Computed values

[HSE06 hybrid DFT] MgNi₂O₄ (Cm, No. 8): computed bandgap energy = 1.20 eV
[HSE06 hybrid DFT] MnRh2TeO8 (P2/m): computed bandgap energy = 0.00 eV
[r2SCAN meta-GGA] Al₁₆Hf₆Pt₇ (Fm3̄m, No. 225): computed bandgap energy = 0.00 eV
[HSE06 hybrid DFT] HIK (R3m, No. 160): computed bandgap energy = 5.49 eV
[r2SCAN meta-GGA] AgAlSrZn₂ (Imm2, No. 44): computed bandgap energy = 0.00 eV
[r2SCAN+U+rVV10] KCo2MnCl8 (R-3): computed bandgap energy = 0.00 eV
[HSE06 hybrid DFT] ZrMoN (P4/nmm): computed bandgap energy = 0.00 eV
[HSE06 hybrid DFT] AgPuS₂ (P2₁/m, No. 11): computed bandgap energy = 2.52 eV
[HSE06 hybrid DFT] Mg₂MnN₃ (Cmc2₁, No. 36): computed bandgap energy = 1.85 eV
[HSE06 hybrid DFT] Co₂Se₃Ta (P2₁/m, No. 11): computed bandgap energy = 0.11 eV
[HSE06 hybrid DFT] AlInS₃ (P6₁, No. 169): computed bandgap energy = 3.44 eV
[r2SCAN meta-GGA] ordered Li₂Se₀.₅S₀.₅ (I4₁/amd, No. 141): computed bandgap energy = 3.62 eV